Computed values

PBEsol on HSE06 geometries predicts that an O vacancy with added 2 Cl (charge 0; 1.9 Å into the amorphous InGaZnO4 from the interface; nearest its centre are Cl at 1.4 Å, Zn at 1.7 Å and Zn at 2.1 Å) in a stack of model 2 of the amorphous SiO2/amorphous InGaZnO4 heterostructure (remark: atoms' shifts narrowly missed their lab check; one small model of the interface; includes a wider rearrangement of the stack) has an initial-state Zn 2p binding energy shift due to the defect, for a single atom 4.1 Å from the defect centre of -0.02 eV, an initial-state O 1s binding energy shift due to the defect, for a single atom 4.2 Å from the defect centre of 0.07 eV, an initial-state O 1s binding energy shift due to the defect, for a single atom 4.4 Å from the defect centre of -0.52 eV, an initial-state Ga 2p binding energy shift due to the defect, for a single atom 4.8 Å from the defect centre of -0.19 eV, an initial-state Zn 2p binding energy shift due to the defect, for a single atom 5.0 Å from the defect centre of 0.35 eV and an initial-state O 1s binding energy shift due to the defect, for a single atom 5.2 Å from the defect centre of 0.08 eV. PBEsol on HSE06 geometries predicts that an O vacancy (charge +2; 5.2 Å into the amorphous In3GaZn2O8 from the interface; nearest its centre are Zn at 1.7 Å, O at 1.8 Å and Zn at 2.1 Å) in a stack of a-Al2O3/a-In3GaZn2O8 stack (remark: atoms' shifts narrowly missed their lab check; one small model of the interface; includes a wider rearrangement of the stack) has an initial-state Zn 2p binding energy shift due to the defect, for a single atom 1.7 Å from the defect centre of 0.55 eV, an initial-state O 1s binding energy shift due to the defect, for a single atom 1.8 Å from the defect centre of 0.21 eV, an initial-state Zn 2p binding energy shift due to the defect, for a single atom 2.1 Å from the defect centre of 0.50 eV, an initial-state O 1s binding energy shift due to the defect, for a single atom 2.4 Å from the defect centre of 0.62 eV, an initial-state O 1s binding energy shift due to the defect, for a single atom 2.5 Å from the defect centre of 0.70 eV and a defect-induced initial-state In 3d binding-energy shift for one atom 2.6 Å from the defect center (lower-valued of 2 site types at that distance) of 0.19 eV.